First-principles data

Within DFT (r2SCAN), PbInZn4Hf6 [I4/mmm] (ε_biax = +1% in the (001) plane) is found to have a lattice constant a of 4.404 Å, a lattice constant c of 23.98 Å, a density of 11.81 g/cm³, a mean distance to the nearest neighbour of 2.889 Å, a shortest distance from Pb to its first shell of neighbours of 3.114 Å and a longest distance from Pb to its first shell of neighbours of 3.221 Å. Nb2CaKO6 [Cmmm] (+4.5% shear deformation between [010] and [001]) was studied in SevenNet-0 (machine-learned potential), where its energy relative to the unstrained cell equals 4.924 meV/atom and its shear stress equals 2.694 GPa. TlScK2Br6 [R3] (same cell size and shape as K2ScTlCl6) was studied in DFT (r2SCAN), where its calculated smallest direct gap equals 3.271 eV. TaRb2FrTe4 [P-42c] (P222 ordered phase, 33% dissimilar pairs) was studied in DFT-PBEsol, where its volume equals 43.8 Å³/atom. Within MN12-L, PdTa3 [Cmmm] (external pressure of 4 GPa) is found to have a calculated band gap of 0.00 eV. Within DFT (r2SCAN), Al6CoWMo [P2] is found to have a mean distance from the Mo site to its 14 nearest neighbours of 2.854 Å. Within PET-OMat-S+D3(BJ) (machine-learned potential), HgLaSbS [R-3m] (ε_biax = -2.4% in the (0001) plane) is found to have an energy relative to the unstrained cell of 12.18 meV/atom and a mean in-plane stress, positive in tension of -3.036 GPa. BaSr2AlO4F [I4/mcm] (-2.4% biaxial strain in the (110) plane, other dimensions held) was studied in SevenNet-l3i5 (machine-learned potential), where its energy relative to the unstrained cell equals 12.73 meV/atom and its mean in-plane stress, positive in tension equals -5.881 GPa.